Calculated properties

orthorhombic ThRuAl in Pnma by r²SCAN → mean atomic volume 20.1 A^3/atom
orthorhombic Tb3YN4 in Cmmm by r²SCAN (remark: 4f levels left out) → E_hull 0.0 meV atom⁻¹, theoretical density 8.67 g/cm³